Simulation summary

At the PBEsol level, Po2Te in P-3m1 shows an electrical resistivity due to phonon scattering at 300 K along the least resistive direction, with spin-orbit interaction of 27.66 μΩ cm, an electrical resistivity anisotropy ratio (max/min) including spin-orbit coupling of 1.02, a Ziman resistivity ρe-ph at T = 77 K with spin-orbit coupling (SOC) of 6.44 μΩ cm, a phonon-limited temperature coefficient of resistivity α (300 K, SOC included) of 0.339 % per K, a Drude relaxation time at 300 K with spin-orbit coupling of 4.5 fs and an unscreened plasma energy ħω_p (PBEsol, spin-orbit interaction included) of 6.21 eV.
According to PBEsol, Pt5Te6 in R-3m has an electrical resistivity due to phonon scattering at 300 K along the least resistive direction, with spin-orbit interaction of 16.25 μΩ cm, an electrical resistivity anisotropy ratio (max/min) including spin-orbit coupling of 3.47, a Ziman resistivity ρe-ph at T = 77 K with spin-orbit coupling (SOC) of 4.22 μΩ cm, a phonon-limited temperature coefficient of resistivity α (300 K, SOC included) of 0.348 % per K, a Drude relaxation time at 300 K with spin-orbit coupling of 12.5 fs and an unscreened plasma energy ħω_p (PBEsol, spin-orbit interaction included) of 4.28 eV.